Simulation summary

formula	case	theory	remark	result
interstitial F in amorphous In-Zn oxide (In:Zn = 1:1)	mean over 5 sites with 1 In + 2 Zn around the defect's anion, Fermi level at the conduction band minimum, against ½F2	HSE06	a learned potential made the glass; not checked against measurements	charged-state formation energy (q = -1) -2.85 eV
Hf(NH2)F4 adsorbed on the Hf/N-terminated HfN(100) surface	-	rev-vdW-DF2	this method missed its lab check	reaction energy to form it from solid hafnium and gaseous HF, NH3 and H2 -11.83 eV